1. NaFePO4 [Pnma]: hybrid DFT (HSE06) largest magnitude of the magnetisation integrated over one Fe-centred atomic sphere 3.42 μB
2. CaWSbO₆ [C2/c]: hybrid DFT (HSE06) largest magnitude of the magnetisation integrated over one W-centred atomic sphere 0.41 μB